Computed values

Task: estimate the rev-vdW-DF2//r²SCAN+rVV10 result for H2O adsorbed on a full inhibitor layer of diethyl sulfide (bound by Et2S → C2H5S* + C2H5*; 2.7 per nm²) on bare W(110) (1.48 nm² cell) (remark: r2SCAN+rVV10 missed its lab check on layers' densities and losses; the reference surface relaxed to a lower form).
Answer: molecular adsorption energy (negative if bound) -0.30 eV

Task: estimate the transition-state theory on r²SCAN+rVV10 result for RuO4 adsorbed on a full inhibitor layer of butanoic acid (bound by nPrCOOH → C4H7O2* + ½ H2; 5.6 per nm²), less one molecule per cell, on bare TiN(100) slab (10 Pa gas pressure, 1.78 nm² cell) (remark: not checked against measurements; with estimated vibrations).
Answer: log10 of the equilibrium fractional coverage by the intact molecule, ignoring reactions (250 °C) 0.0

Task: estimate the r²SCAN+rVV10 result for Co(CO)3(NO) adsorbed on a full inhibitor layer of (dimethylamino)trimethylsilane (bound by SiMe3(NMe2) + H* → SiC3H9* + C2H7N; 2.8 per nm²), less one molecule per cell, on non-crystalline SiO$_{2}$ with 4.1 surface OH groups per square nanometer (supercell area of 1.45 nm²) (remark: not checked against measurements; one patch of a glass that a learned potential made; the slab has a lower form).
Answer: molecular adsorption energy (negative if bound) -0.61 eV

Task: estimate the transition-state theory on optB88-vdW//r²SCAN+rVV10 result for HfCl4 adsorbed on a full inhibitor layer of (dimethylamino)trimethylsilane (bound by SiMe3(NMe2) + H* → SiC3H9* + C2H7N; 3.1 per nm²) on surface-hydroxylated (-111)-oriented monoclinic HfO$_{2}$ carrying 2.3 terminally bound and 2.3 bridged OH per nm² (10 Pa gas pressure, 1.31 nm² cell) (remark: not checked against measurements; with estimated vibrations).
Answer: log10 of the equilibrium fractional coverage by the intact molecule, ignoring reactions (250 °C) -9.3

Task: estimate the r²SCAN+rVV10 result for tris(tert-butoxy)(hydroxy)silane adsorbed on a full inhibitor layer of butanethiol (bound by BuSH → C4H9S* + ½ H2; 5.7 per nm²), less one molecule per cell, on bare ruthenium(0001) (supercell area of 1.57 nm²) (remark: not checked against measurements).
Answer: molecular adsorption energy (negative if bound) -0.73 eV

Task: estimate the r²SCAN+rVV10 result for the reaction [C6H6N]* + HfCp2Me2 → Me* + [C6H6N]Hf(C5H5)2Me (HfCp2Me2 = bis(cyclopentadienyl)dimethylhafnium) at a full inhibitor layer of aniline (bound by aniline → C6H6N* + ½ H2; 5.4 per nm²) on bare copper(111) (supercell area of 1.48 nm²) (remark: not checked against measurements; a higher saddle may lie on the way; a surface atom is drawn up, over an unknown barrier; an inhibitor lifts off the surface, over an unknown barrier; includes a rearrangement of the surface; the top may be a constrained point on the way into the layer).
Answer: transition-state energy (relative to the separated reactants) 1.71 eV